Computed values

LAK on r2SCAN geometries gives an In atom (neighbours O at 2.08, 2.09, 2.12 and 2.50 Å; H at 1.92 Å; nearest metal Ga at 3.21 Å; 1.92 Å from the defect) at an O vacancy holding one H (charge +1; as H on metal; the missing O was bonded to 3 In; nearest metals In at 2.2 Å, In at 2.2 Å, In at 3.0 Å, Zn at 3.2 Å and In at 3.7 Å) in a-InGaZnO4 (low density, 4.75 g/cc) (remark: such values missed their lab check, which had only other elements; a learned potential made the glass) a ¹¹⁵In C_Q of -184 MHz and an asymmetry parameter of the nuclear quadrupole interaction of 0.77.
LAK on r2SCAN geometries gives an In atom (bonded to 5 O; to 6 O without the defect; 3.92 Å from the defect) at interstitial H (charge -1; as a hydroxyl; nearest metals In at 2.6 Å, In at 2.6 Å, In at 2.7 Å, Ga at 2.8 Å and Ga at 2.9 Å) in amorphous In-Ga-O with In:Ga = 3:1 (remark: such values missed their lab check, which had only other elements; a learned potential made the glass; it may ionize in a larger cell; metals trap two of the electrons, and in HSE06 such forms are almost never as stable as charge +1; the sign means little, as η is near 1) a ¹¹⁵In C_Q of -254 MHz.
HSE06 on r2SCAN geometries predicts that an In atom (bonded to 6 O; 2.52 Å from the defect) at an O vacancy holding one H (charge +1; as H on metal; the missing O was bonded to 3 In; nearest metals In at 2.0 Å, In at 2.3 Å, In at 2.5 Å, Zn at 3.6 Å and In at 3.7 Å) in amorphous In-Ga-Zn oxide (In:Ga:Zn = 3:1:2) (remark: such values missed their lab check, which had only other elements; a learned potential made the glass) has a ¹¹⁵In C_Q of -264 MHz.